{"compound": "tetragonal V3Cr5", "space_group": "P4/mmm, tetragonal", "system": "neutral chromium vacancy (Vac_Cr) (next to 9 Cr and 5 V), 32-atom supercell", "method": "LDA+U", "density of states within about 0.4 eV of the Fermi energy [states/eV per atom]": 0.852}
{"compound": "cubic Mg2NiCu", "space_group": "Fm-3m, cubic", "system": "gold incorporated on the copper sublattice (Au_Cu), substitution level 1/8", "method": "r2SCAN meta-GGA", "density of states within about 0.4 eV of the Fermi energy [states/eV per atom]": 0.427}
{"compound": "Zr3Ge2", "space_group": "P4/mbm", "method": "v2-sregTM", "density of states within about 0.4 eV of the Fermi energy [states/eV per atom]": 0.717}
{"compound": "Sc6Te3SeS2", "space_group": "C2/m", "system": "Cl substituting for S, 16.7% Cl", "method": "vdW-DF3-opt2", "density of states within about 0.4 eV of the Fermi energy [states/eV per atom]": 0.479}
{"compound": "cubic RuPd7", "space_group": "Fm-3m, cubic", "method": "r2SCAN meta-GGA", "density of states within about 0.4 eV of the Fermi energy [states/eV per atom]": 1.554}
{"compound": "tetragonal Ti2NbCN2", "space_group": "I4/mmm, tetragonal", "system": "neutral titanium vacancy (V_Ti), 30-atom supercell", "method": "OFR2", "density of states within about 0.4 eV of the Fermi energy [states/eV per atom]": 0.322}
{"compound": "tetragonal InAl5", "space_group": "P4/mmm, tetragonal", "system": "neutral antisite indium on the aluminum sublattice (In_Al) (site 2 of 3), 54-atom supercell", "method": "DFT (PBEsol)", "remark": "doubtful", "density of states within about 0.4 eV of the Fermi energy [states/eV per atom]": 0.394}
{"compound": "hexagonal Hf3Zr3FeBi2", "space_group": "P-62m, hexagonal", "method": "r2SCAN meta-GGA", "density of states within about 0.4 eV of the Fermi energy [states/eV per atom]": 0.851}
{"compound": "trigonal WMoPtAl9", "space_group": "P312, trigonal", "method": "BEEF-vdW", "density of states within about 0.4 eV of the Fermi energy [states/eV per atom]": 0.483}
{"compound": "tetragonal ScHf2Pt2", "space_group": "P4/mbm, tetragonal", "system": "titanium incorporated on the scandium sublattice (Ti_Sc), substitution level 1/6", "method": "optB88-vdW", "density of states within about 0.4 eV of the Fermi energy [states/eV per atom]": 0.971}
{"compound": "monoclinic Ba2Zr6O13", "space_group": "C2/m, monoclinic", "system": "neutral antisite barium on the zirconium sublattice (Ba_Zr) (site 2 of 3), 42-atom supercell", "method": "r2SCAN meta-GGA", "density of states within about 0.4 eV of the Fermi energy [states/eV per atom]": 0.114}
{"compound": "Mg3ScZn8", "space_group": "P3m1", "system": "neutral Zn vacancy (site 1 of 4), 36-atom cell", "method": "DFT-LDA", "density of states within about 0.4 eV of the Fermi energy [states/eV per atom]": 0.359}
{"compound": "triclinic Ti3Te5", "space_group": "P-1, triclinic", "system": "neutral tellurium vacancy (V_Te) (site 3 of 5), 32-atom supercell", "method": "DFT-LDA", "density of states within about 0.4 eV of the Fermi energy [states/eV per atom]": 0.849}
{"compound": "rhombohedral tungsten diboride (WB2)", "space_group": "R-3m, rhombohedral", "system": "titanium incorporated on the tungsten sublattice (Ti_W), 25% Ti-doped", "method": "DFT (PBEsol)", "density of states within about 0.4 eV of the Fermi energy [states/eV per atom]": 0.258}
{"compound": "cubic Ta4GaTe4Se4", "space_group": "F-43m, cubic", "system": "aluminum incorporated on the gallium sublattice (Al_Ga), substitution level 1/4", "method": "HISS", "density of states within about 0.4 eV of the Fermi energy [states/eV per atom]": 0.533}
{"compound": "SrYSb", "space_group": "I4/mmm", "system": "P substituting for Sb, 25% P", "method": "revTPSS", "density of states within about 0.4 eV of the Fermi energy [states/eV per atom]": 1.017}
{"compound": "CuAl7", "space_group": "P4/mmm", "system": "neutral Cu-on-Al antisite (site 3 of 4), 32-atom cell", "method": "HSE06 hybrid DFT", "density of states within about 0.4 eV of the Fermi energy [states/eV per atom]": 0.321}
{"compound": "triclinic Zr8ZnN4", "space_group": "P-1, triclinic", "method": "r2SCAN meta-GGA", "density of states within about 0.4 eV of the Fermi energy [states/eV per atom]": 0.541}
{"compound": "rhombohedral Mg3RuO6", "space_group": "R-3, rhombohedral", "method": "HSE06 hybrid DFT", "density of states within about 0.4 eV of the Fermi energy [states/eV per atom]": 0.190, "spin polarization around the Fermi energy [%]": 99.06, "maximum site-projected spin moment [μ_B]": 1.670}
{"compound": "monoclinic Sn5Ge5Si2", "space_group": "Cm, monoclinic", "system": "neutral antisite silicon on the germanium sublattice (Si_Ge) (next to 2 Ge and 2 Sn), 36-atom supercell", "method": "DFT (PBEsol)", "remark": "doubtful: it relaxed to a cell whose proportions differ from the given one's by over 8%", "density of states within about 0.4 eV of the Fermi energy [states/eV per atom]": 0.106}
{"compound": "cubic BaMoO3", "system": "titanium incorporated on the barium sublattice (Ti_Ba), substitution level 1/8", "method": "DFT (PBEsol)", "remark": "doubtful: the cell's symmetry or starting geometry may have kept it from a lower structure", "density of states within about 0.4 eV of the Fermi energy [states/eV per atom]": 0.402, "spin polarization around the Fermi energy [%]": 10.96, "cell spin magnetic moment [μ_B]": 2.047, "maximum site-projected spin moment [μ_B]": 1.750}
{"compound": "rhombohedral La2FeZnO6", "space_group": "R-3, rhombohedral", "method": "r2SCAN+rVV10", "density of states within about 0.4 eV of the Fermi energy [states/eV per atom]": 0.149, "spin polarization around the Fermi energy [%]": 95.20, "maximum site-projected spin moment [μ_B]": 3.432}
{"compound": "monoclinic ScZr5N6", "space_group": "C2/m, monoclinic", "system": "hafnium incorporated on the zirconium sublattice (Hf_Zr) (site 3 of 3), substitution level 1/15", "method": "HSE06 hybrid DFT", "density of states within about 0.4 eV of the Fermi energy [states/eV per atom]": 0.251}
{"compound": "Ag5Sn", "space_group": "R32", "method": "r2SCAN meta-GGA", "density of states within about 0.4 eV of the Fermi energy [states/eV per atom]": 0.272}
{"compound": "monoclinic Sc5Se8", "space_group": "C2/m, monoclinic", "system": "neutral native scandium interstitial (Sc_i), 26-atom supercell", "method": "DFT (PBEsol)", "density of states within about 0.4 eV of the Fermi energy [states/eV per atom]": 0.265}
{"compound": "tetragonal MnV2O4", "space_group": "I41/amd, tetragonal", "method": "PBEsol+U", "remark": "not the ground state; doubtful: the cells may differ in a second way, such as a distortion that only some of them made, so their differences needn't come from the stated change", "density of states within about 0.4 eV of the Fermi energy [states/eV per atom]": 0.485}
{"compound": "YNi4Ga6", "space_group": "P-6m2", "system": "neutral Ga vacancy (12-fold site), 33-atom cell", "method": "r2SCAN meta-GGA", "density of states within about 0.4 eV of the Fermi energy [states/eV per atom]": 0.417}
{"compound": "monoclinic Fe5Co3NiPd", "space_group": "Cm, monoclinic", "method": "SCAN+rVV10", "density of states within about 0.4 eV of the Fermi energy [states/eV per atom]": 0.786, "spin polarization around the Fermi energy [%]": -65.33, "maximum site-projected spin moment [μ_B]": 3.081}
{"compound": "tetragonal Hf4TiCN4", "space_group": "I4/m, tetragonal", "system": "neutral native nitrogen interstitial (N_i), 30-atom supercell", "method": "r2SCAN meta-GGA", "density of states within about 0.4 eV of the Fermi energy [states/eV per atom]": 0.312}
{"compound": "rhombohedral BaCu", "space_group": "R-3m, rhombohedral", "system": "neutral copper vacancy (V_Cu), 28-atom supercell", "method": "r2SCAN meta-GGA", "remark": "doubtful: the average over energy may be far from the value at the Fermi level itself, and can even change the other way", "density of states within about 0.4 eV of the Fermi energy [states/eV per atom]": 0.780}
{"compound": "orthorhombic Zr3GeN", "space_group": "Cmcm, orthorhombic", "system": "molybdenum incorporated on the zirconium sublattice (Mo_Zr) (14-fold site), substitution level 1/18", "method": "HSE06 hybrid DFT", "density of states within about 0.4 eV of the Fermi energy [states/eV per atom]": 0.335}
{"compound": "tetragonal TiPd9Te2", "space_group": "P4/mmm, tetragonal", "system": "neutral antisite titanium on the tellurium sublattice (Ti_Te), 24-atom supercell", "method": "r2SCAN+rVV10+SOC", "density of states within about 0.4 eV of the Fermi energy [states/eV per atom]": 0.617}